First-principles data

crystal, symmetry, method, maximum PM-phase persistent d-shell moment [μB], maximum equal-time d-shell moment [μB]
bismuth manganite, Pnma, PBEsol+DMFT, 3.885, 4.007